First-principles data

Q: What does DFT-PBEsol give for YIn<sub>5</sub>AlN<sub>7</sub> (R3m)?
A: The CBM effective mass is 0.12 m₀.

Task: estimate the r2SCAN+rVV10 result for IrRu<sub>6</sub> (R-3m).
Answer: enthalpy of formation 0.08 eV per atom